{"formula": "clean W(110)", "case": "reaction [C6H13S]* + HfCl4 → Cl* + [C6H13S]HfCl3 at a full inhibitor layer of hexanethiol (bound by HexSH → C6H13S* + ½ H2; 6.1 per nm²), 1.48 nm² cell", "xc": "rev-vdW-DF2//r²SCAN+rVV10", "remark": "not checked against measurements; a higher saddle may lie on the way; an unconfirmed saddle", "ΔETS (vs. separated reactants) [eV]": 2.25, "transition-state energy relative to the adsorbed state [eV]": 2.45}